Within HSE06 on r2SCAN geometries, an O atom (bonded to 2 Ga and 1 Zn; 3.45 Å from the defect) at an O vacancy holding two H (charge +2; as one H on metal and a hydroxyl; the missing O was bonded to 1 Ga and 2 Zn; nearest metals Ga at 1.8 Å, Zn at 2.5 Å, Zn at 2.8 Å, In at 3.1 Å and Ga at 3.7 Å) in low-density a-InGaZnO₄ model with ρ = 4.75 g·cm⁻³ (remark: such values missed their lab check; a learned potential made the glass) is found to have a C_Q(¹⁷O) of 5.34 MHz.